Calculated properties

4H-SiC, complex formed by a N atom occupying a C lattice site and a vacant C site, on the hexagonal site of C and the quasi-cubic site of C, net spin 1 μB at charge 0 and 0 μB at charge -1; r2SCAN meta-GGA (remark: such values missed their lab check); emission FWHM at 0 K for hole capture in charge state -1 0.37 eV
sapphire (Al2O3), W atom occupying an Al lattice site, net spin 0 μB at charge +3 and 1 μB at charge +2; HISS (remark: a lower state was found; such values missed their lab check); emission FWHM at 0 K for hole capture in charge state +2 0.76 eV
monoclinic HfO2, complex formed by a Ti atom occupying a Hf lattice site and interstitial Li, net spin 0 μB at charge +1 and 1 μB at charge 0; r2SCAN meta-GGA (remark: the host also self-traps holes; such values missed their lab check); emission FWHM at 0 K for hole capture in charge state 0 0.51 eV
Si, complex formed by substitutional As and a Si interstitial, net spin 1 μB at charge +2 and 0 μB at charge +1, in a metastable form at charge +1; HISS (remark: one charge is never the lowest (negative U); it has rearranged away from the named sites; the pair isn't bound at some charges; such values missed their lab check); FWHM at 0 K of the luminescence from electron capture by a centre of charge +2 0.13 eV; emission FWHM at 0 K for hole capture in charge state +1 0.19 eV
GaN, complex formed by a Sn atom occupying a Ga lattice site and interstitial H, net spin 1 μB at charge +1 and 0 μB at charge 0, in a metastable form at charge 0; DD-r²SCAN (remark: one charge is never the lowest (negative U); such values missed their lab check); emission FWHM at 0 K for hole capture in charge state 0 0.44 eV
AlN, complex formed by a Sc atom occupying an Al lattice site and a vacant Al site, net spin 1 μB at charge -2 and 0 μB at charge -3, in a metastable form at charge -2; r2SCAN meta-GGA (remark: such values missed their lab check); FWHM at 0 K of the luminescence from electron capture by a centre of charge -2 0.51 eV; emission FWHM at 0 K for hole capture in charge state -3 0.40 eV
bixbyite Y2O3, F atom occupying an O lattice site, net spin 1 μB at charge 0 and 0 μB at charge -1, in a metastable form at charge -1; HSE06 hybrid DFT (remark: a lower electronic state was found; the host also self-traps holes; such values missed their lab check); emission FWHM at 0 K for hole capture in charge state -1 0.49 eV